At the LAK level, La3In4Ge (I4/mcm) (r2SCAN structure) shows a ρλ along the a axis at constant λ of 29.5 ×10⁻¹⁶ Ω m², a ρλ along the c axis at constant λ of 31.1 ×10⁻¹⁶ Ω m² and a ρλ (constant λ, from direction-averaged σ) of 30.0 ×10⁻¹⁶ Ω m².
According to HSE06, wz-AlN:Zn,Si with 12.5% Zn and 12.5% Si as percentages of all cation sites (zero stress, one Al36Zn6Si6N48 special quasirandom structure (SQS), single-domain) (remark: not checked against measurements) has an e33 piezoelectric coefficient of 1.29 C m⁻², an e31 piezoelectric coefficient of -0.55 C m⁻², an e15 piezoelectric coefficient of -0.32 C m⁻² and a piezoelectric modulus e31,f of a laterally clamped film of -0.92 C m⁻².
At the r2SCAN on r2SCAN+rVV10 geometries level, one NO molecule in phosphosilicate glass (PSG) with P:Si = 1:8 (Si32P4O74 model) (guest in the most stable position of one cell, its centre 2.89 Å from the nearest atom of the empty glass, nearest guest–host pair N–O at 2.70 Å) (remark: not checked against measurements; the glass is a bond-switching model; the search can miss sites where the gas takes an electron or reacts) shows a dissolution energy (referenced to the free gas, negative if favorable) of -0.09 eV.
At the r²SCAN level, NbRh (Pmma) (structure optimized with r2SCAN, axes chosen so that a > c > b) shows a ρλ along the a axis at constant λ of 11.6 ×10⁻¹⁶ Ω m², a ρ₀λ product along b (constant mean free path approximation) of 6.62 ×10⁻¹⁶ Ω m², a ρλ along the c axis at constant λ of 7.55 ×10⁻¹⁶ Ω m² and a ρλ (constant λ, from direction-averaged σ) of 8.12 ×10⁻¹⁶ Ω m².